Computed values

| compound | system | method | remark | IR intensity per cell with the field normal to the surface [km/mol] |
|---|---|---|---|---|
| β-Si₃N₄(0001) covered with NH₂ (6.0 nm⁻²) and NH (6.0 nm⁻²) | band of the bend of NH bonded to two Si (one mode per cell) at the reacting site after the step N-HfCl(NH2)2* + NH3 → N-Hf(NH2)3* + HCl (earlier: HfCl4 binds at N-H and loses Cl as HCl, then NH3 replaces the grafted group's Cl with NH2, releasing HCl (twice)), 1.5 nm² surface cell | rev-vdW-DF2 | not checked against measurements; the product may have lower forms | 0.5 |
| Si(100)-(2×1), with one H on each dimer atom | band of the bend of SiH bonded to three Si (2 modes per cell) at the reacting site before the step Si-H* + SiPh(OMe)3 → Si-SiPh(OMe)2* + MeOH, 1.2 nm² cell | rev-vdW-DF2 | not checked against measurements | 0.2 |
| bare Mo(110) | band of the symmetric Mo-C stretch of CH bonded to two C and three Mo (mixed with the Mo-C stretch of C bonded to three C and Mo; one mode per cell) at the reacting site after the step Pt(MeCp)Me3 → Pt(MeCp)Me2* + Me*, 1.1 nm² cell | PBEsol | not checked against measurements; other bonds also changed, which the equation doesn't show; the product may have lower forms | 0.1 |
| α-cristobalite SiO₂(101) with a single-silanol density of 4.9 nm⁻² | band of the bend of OH bonded to Si (mixed with the Si-O stretch of O bonded to Hf and Si; the lower in wavenumber of 2 such; one mode per cell) at the reacting site after the step Hf-O-H* + SiH(NMe2)3 → Hf-O-SiH(NMe2)2* + HNMe2 (earlier: HfCl4 binds at O-H and loses Cl as HCl, then H2O replaces the grafted group's Cl with OH, releasing HCl (three times)), 1.6 nm² surface cell | rev-vdW-DF2 | not checked against measurements; the product may have lower forms | 190 |